Computed values

Formula & Space group & System & Functional & Result \\
\hline
(11$\bar{2}$0) SrAl$_{2}$H$_{2}$ surface & P$\bar{3}$m1 & 11.3 Å film & DFT (PBEsol) & work function Φ 3.79 eV \\
(001) Y$_{2}$PbTe$_{4}$ surface & C2/m & 6.8 Å film & DFT (r2SCAN) & EA 5.21 eV \\